When Si-C bond breaking by HF2⁻ in the water-solvated Si(OH)3-CH3 cluster model of a low-permittivity organosilicate (no further explicit solvent waters, etchant at 1 M, associative pathway) is calculated with PBE0-D3(BJ)/SMD//B3LYP-D4 (remark: this method missed its lab check; B3LYP-D4 and ωB97M-V disagree, so the saddle may be misplaced; with so few waters the barrier may be far off), the Gibbs free energy barrier at 25 °C (largest rise from the reactants or any preceding minimum) is 146.7 kJ mol⁻¹ and the log10 of the Eyring rate constant per bond (s⁻¹) at 25 °C and 1 M etchant is -12.9.
We ran r2SCAN-D4/SMD//B3LYP-D4 on the aqueous cleavage of the Si-N bond of SiF3-N(SiH3)2 (a cluster model of silicon nitride) by H3PO4 (2 further explicit waters, etchant at 1 mol/L, associative path) (remark: this method missed its lab check; ωB97M-V's Si-N barriers are far below those from measured etch rates) and found that its Gibbs free energy barrier at 25 °C (largest rise from the reactants or any preceding minimum) is 40.3 kJ mol⁻¹ and its log10 of the Eyring rate constant per bond (s⁻¹) at 25 °C and 1 M etchant is 5.7.
We ran PBE0-D3(BJ)/SMD//B3LYP-D4 on the aqueous GeH(SiH3)(OH)-SiH3 + HF + H3O⁺ reaction (Ge–Si cleavage, SiGe cluster model) (with 3 extra waters treated explicitly, 1 mol L⁻¹ preassembled etchant, direct pathway involving no adduct) (remark: this method missed its lab check; ωB97M-V's barriers for Ge and SiGe are far above those from measured etch rates) and found that its Gibbs free energy barrier at 25 °C (largest rise from the reactants or any preceding minimum) is 153.8 kJ mol⁻¹ and its log10(k_Eyring/s⁻¹) per bond at 25 °C with 1 mol/L pre-associated etchant is -14.1.
When the aqueous cleavage of the Si-N bond of Si(CH3)(OH)2-NHSiH3 (a cluster model of SiCN) by HF with HCl (3 further explicit waters, etchant at 1 mol/L, its parts already together, associative path) is calculated with LC-ωPBE-D3(BJ)/SMD//B3LYP-D4 (remark: this method missed its lab check; ωB97M-V's Si-N barriers are far below those from measured etch rates), the Gibbs free energy barrier at 25 °C (largest rise from the reactants or any preceding minimum) is 27.8 kJ mol⁻¹ and the log10(k_Eyring/s⁻¹) per bond at 25 °C with 1 mol/L pre-associated etchant is 7.9.
We ran LC-ωPBE-D3(BJ)/SMD//B3LYP-D4 on the Si-Si bond rupture of Si(OH)F-Si under attack by water (with help from H3PO4) in aqueous solution, on an edge of a ten-atom cage of silicon with H caps, as on a (100) face (cluster model) (associative attack at 1 molar etchant, with 3 more water molecules included explicitly) (remark: this method missed its lab check) and found that its Gibbs free energy barrier at 25 °C (largest rise from the reactants or any preceding minimum) is 102.9 kJ mol⁻¹ and its log10 of the Eyring rate constant per bond (s⁻¹) at 25 °C and 1 M etchant is -5.2.
We ran ωB97M-V/C-PCM//B3LYP-D4 on the wet-etch step in which aqueous H2F3⁻ breaks the Si-N bond of the SiCN cluster model Si(CH3)(OH)2-NHSiH3 (3 additional explicit H₂O, etchant at 1 mol L⁻¹, alternative pathway (associative) rather than the lowest found) (remark: this method missed its lab check; ωB97M-V's Si-N barriers are far below those from measured etch rates) and found that its Gibbs free energy barrier at 25 °C (largest rise from the reactants or any preceding minimum) is 68.4 kJ mol⁻¹.
When the oxidation of the Si-Si bond in the silicon cluster model SiH(SiH3)2-SiH3 by H2O2 in aqueous solution (6 extra explicit H2O, [etchant] = 1 M, one-step oxidation, not the lowest path found) is calculated with LC-ωPBE-D3(BJ)/SMD//B3LYP-D4 (remark: this method missed its lab check), the Gibbs free energy barrier at 25 °C (largest rise from the reactants or any preceding minimum) is 148.2 kJ mol⁻¹.
When the aqueous cleavage of the Ge-Si bond of GeH2-Si on an edge of a ten-atom cage cut from silicon and capped with H, as on a (100) face, with Si elsewhere (a cluster model of SiGe) by F⁻ (3 further explicit waters, etchant at 1 mol/L, an alternative to the lowest path found, direct path with no adduct) is calculated with LC-ωPBE-D3(BJ)/SMD//B3LYP-D4 (remark: this method missed its lab check; rough, as a constrained structure stands in for a saddle; ωB97M-V's barriers for Ge and SiGe are far above those from measured etch rates), the Gibbs free energy barrier at 25 °C (largest rise from the reactants or any preceding minimum) is 178.2 kJ mol⁻¹.
When HF-induced cleavage of the In-O bond in the In(OH)2(H2O)-OZn(OH)(H2O)2 cluster model of an In, Ga, Zn or Sn oxide (e.g. IGZO or ITO), in aqueous solution (3 addl. explicit H2O, 1 M etchant, alt. path (not lowest found), ligand association at the metal first) is calculated with ωB97M-V/SMD//B3LYP-D4 (remark: this method missed its lab check; the metal has fewer neighbors than in many solids, so may react far more easily than its film; the metal may hold too few waters; ωB97M-V's barriers on metals are below measured ones; forms with a further bridge, which can be much lower, were left out), the Gibbs free energy barrier at 25 °C (largest rise from the reactants or any preceding minimum) is 42.2 kJ mol⁻¹.
We ran LC-ωPBE-D3(BJ)/SMD//B3LYP-D4 on the Si–Si cleavage step in silicon wet etching by aqueous HF2⁻ with NH4⁺ (cluster model SiH2(OH)-SiH3) (3 additional explicit waters, 1 M preassociated etchant, second alternative path, associative mechanism) (remark: this method missed its lab check) and found that its Gibbs free energy barrier at 25 °C (largest rise from the reactants or any preceding minimum) is 95.0 kJ mol⁻¹.
We ran LC-ωPBE-D3(BJ)/SMD//B3LYP-D4 on GeH(OH)2–SiH3 + H2O (aqueous Ge–Si cleavage assisted by NH3, SiGe cluster model) (associative attack at 1 molar etchant, with 3 more water molecules included explicitly) (remark: this method missed its lab check; ωB97M-V's barriers for Ge and SiGe are far above those from measured etch rates) and found that its Gibbs free energy barrier at 25 °C (largest rise from the reactants or any preceding minimum) is 131.9 kJ mol⁻¹ and its log10 of the Eyring rate constant per bond (s⁻¹) at 25 °C and 1 M etchant is -10.3.
We ran r2SCAN-D4/SMD//B3LYP-D4 on the aqueous oxidation of the Si-Si bond of SiF3-SiH2PH2 (a cluster model of phosphorus-doped silicon) by peracetic acid (stepwise oxidative pathway, 1 M etchant, 3 added explicit waters) (remark: this method missed its lab check) and found that its Gibbs free energy barrier at 25 °C (largest rise from the reactants or any preceding minimum) is 26.2 kJ mol⁻¹ and its log10 of the Eyring rate constant per bond (s⁻¹) at 25 °C and 1 M etchant is 8.2.
When the aqueous cleavage of the In-O bond of In(OH)2(H2O)-OSn(OH)3 (a cluster model of an oxide of In, Ga, Zn or Sn, such as IGZO or ITO) by HF with H3O⁺ (3 extra explicit H2O, [preassociated etchant] = 1 M, via initial coordination of the entering group to the metal) is calculated with ωB97M-V/SMD//B3LYP-D4 (remark: this method missed its lab check; the metal has fewer neighbors than in many solids, so may react far more easily than its film; the metal may hold too few waters; ωB97M-V's barriers on metals are below measured ones; forms with a further bridge, which can be much lower, were left out), the Gibbs free energy barrier at 25 °C (largest rise from the reactants or any preceding minimum) is 47.1 kJ mol⁻¹ and the log10(k_Eyring/s⁻¹) per bond at 25 °C with 1 mol/L pre-associated etchant is 4.6.
When the Si-O bond-breaking step in wet etching of Zr silicate by aqueous HF plus H3O⁺ (cluster model SiF3-OZr(OH)3) (3 additional explicit water molecules, 1 M preassociated etchant, associative pathway) is calculated with PBE0-D3(BJ)/SMD//B3LYP-D4 (remark: this method missed its lab check; the metal has fewer neighbors than in many solids, so may react far more easily than its film; the metal may hold too few waters; forms with a further bridge, which can be much lower, were left out), the Gibbs free energy barrier at 25 °C (largest rise from the reactants or any preceding minimum) is 42.9 kJ mol⁻¹ and the log10(k_Eyring/s⁻¹) per bond at 25 °C with 1 mol/L pre-associated etchant is 5.3.
When Si-O bond breaking by acid hydrolysis (H3O⁺, aqueous) in the Si(OSiH3)2F-OSiH3 cluster model of SiO2 (associative attack at 1 molar etchant, with 3 more water molecules included explicitly) is calculated with r2SCAN-D4/SMD//B3LYP-D4 (remark: this method missed its lab check; probably too high, as the hydronium must stay beside the bond), the Gibbs free energy barrier at 25 °C (largest rise from the reactants or any preceding minimum) is 82.5 kJ mol⁻¹ and the log10 of the Eyring rate constant per bond (s⁻¹) at 25 °C and 1 M etchant is -1.7.
When the aqueous cleavage of the Si-N bond of Si(NH2)(OH)2-NH2 (a cluster model of silicon nitride) by HO2⁻ (keeping its O-O bond) (3 further explicit waters, etchant at 1 mol/L, a second alternative to the lowest path found, associative path) is calculated with DLPNO-CCSD(T)/CBS//B3LYP-D4 plus ωB97M-V/SMD solvation (remark: this method missed its lab check; ωB97M-V's Si-N barriers are far below those from measured etch rates), the Gibbs free energy barrier at 25 °C (largest rise from the reactants or any preceding minimum) is 54.7 kJ mol⁻¹.